* ruthenium zirconium silicide (Ru2ZrSi) (Fm-3m): r2SCAN shear modulus 113 GPa, elastic modulus (E) 293 GPa
* Au2InAlTe4 (I-4): r2SCAN+rVV10 volume 31.1 Å³ per atom
* Ba6CoIn2Ta3O18(10-14) surface (R-3m), no spin: r2SCAN+rVV10 ionization energy 3.98 eV
* molybdenum carbide (MoC6) (R-3m), no spin: r2SCAN E_f 0.87 eV atom⁻¹
* chalcopyrite magnesium germanium diarsenide: r2SCAN shear modulus 29 GPa, elastic modulus (E) 76 GPa
* vanadium rhodium boride (VRhB3) (Cmcm): r2SCAN E_f -0.59 eV atom⁻¹
* strontium silver silicide (SrAg2Si2) (I4/mmm): the RPA on the rivals' mixture (on r2SCAN's orbitals) RPA energy relative to competing phases 41 meV per atom
* tantalum molybdenum carbide (Ta2Mo2C3) (C2/m), (101) surface plane: r2SCAN surface energy per unit area 2.05 J m⁻²
* PdRh3Mo2O12 (Cmm2): r2SCAN+U E_f -1.35 eV atom⁻¹
* lanthanum gadolinium copper oxide (LaGdCuO4) (Pbcm): HSE06, on the structure from r2SCAN+U high-frequency relative permittivity 4.71
* tetragonal tin monophosphide(101) surface: r2SCAN surface energy per unit area 0.35 J m⁻²
* copper(II) niobate (P21/c): HSE06, on the structure from r2SCAN+U high-frequency relative permittivity 5.12
* h-ditungsten trinitride: r2SCAN, from the optical spectrum plasma frequency of the conduction electrons 3.79 eV
* Ag2Zn2Fe(PO4)3 (Cc), element: Ag: harmonic phonons (r2SCAN+U, with PBEsol+U's Born charges) 1D u_rms(Ag) at 0 K (r2SCAN+U) 0.0499 Å, 1D u_rms(Ag) at 298 K (r2SCAN+U) 0.140 Å
* GaGeSbO6 (P42nm), temperature: 300, bands: hse06, carriers: electrons, doping: 19: strained cells' stresses (r2SCAN) P-wave modulus (AMSET input) 394 GPa
* Ta2CN (R3m): r2SCAN ρ_calc 14.63 g/cc, decomposition energy ΔEd (compound minus competing phases) 128 meV per atom, crystal binding energy relative to isolated atoms 7.94 eV atom⁻¹, D(EF) 0.40 per eV per atom
* α-aluminum(III) oxide, temperature: 300: r2SCAN lattice thermal conductivity along the c axis at 300 K (BTE, r2SCAN) 38.80 W/(m·K) [lab value: thermal conductivity 0.42 W/(cm K) (sapphire, single crystal, along c)]
* RhCu3Be4 intermetallic (Im-3m): r2SCAN magnetic moment per atom 0.00 μB per atom
* thallium yttrium nickel oxide (TlYNi2O7) (Imma), temperature: 300: Boltzmann equation in r2SCAN+U κl,avg at T = 300 K from r²SCAN+U 4.21 W/(m·K), minimum over directions of the lattice thermal conductivity κl at 300 K from Boltzmann transport using r2SCAN with a Hubbard U correction 3.78 W/(m·K), κ_lat anisotropy ratio (max/min) at 300 K from BTE calculations using r2SCAN with a Hubbard U correction 1.27, mean phonon Γ/ω (r2SCAN+U, 300 K) 1.9 %, coherence fraction κC/κL at 300 K (r2SCAN+U, BTE) 13.11 %
* yttrium bismuth telluride (Y4Bi3Te3) (P4mm), spin-orbit: if heavy: the Boltzmann equation for a metal (on r2SCAN's electron-phonon coupling, with PBEsol's spin-orbit correction) phonon contribution to the electrical resistivity at 300 K at the r2SCAN level, with any spin-orbit coupling (SOC) correction included 26.16 uOhm cm, intrinsic (phonon-limited) resistivity along the easy transport direction at 300 K 17.53 uOhm cm, electrical resistivity anisotropy ratio (max/min) 97.54, r2SCAN electron mean free path at 300 K, including any spin-orbit correction 12.5 nm, τ_Drude (300 K, r2SCAN, SOC-corrected where applicable) 13.8 fs, line resistivity at 8 nm linewidth and 300 K (square cross-section, r2SCAN with any spin-orbit coupling correction) 50.8 uOhm cm
* Hf3Mo intermetallic (R-3m): r2SCAN spin polarization of the current (negative for minority spin) 0.00 %, smallest principal plasma frequency 5.38 eV, largest principal plasma frequency 6.25 eV, ρ × λ 6.7 10⁻¹⁶ Ω m², best-axis ρλ product 5.6 10⁻¹⁶ Ω m², resistivity × electron MFP, worst axis 7.5 10⁻¹⁶ Ω m²
* Tl8CaO5 (R-3m): r2SCAN E_f -1.03 eV atom⁻¹
* NaSi3As3 (Pbam), temperature: 300: r2SCAN+rVV10 lattice thermal conductivity along the c axis at 300 K (BTE, r2SCAN) 4.64 W/(m·K)
* HfNb2Bi intermetallic (P42/mmc): r2SCAN+rVV10 ρ_calc 11.92 g/cc, decomposition energy ΔEd (compound minus competing phases) 101 meV per atom, crystal binding energy relative to isolated atoms 5.72 eV atom⁻¹, D(EF) 0.83 per eV per atom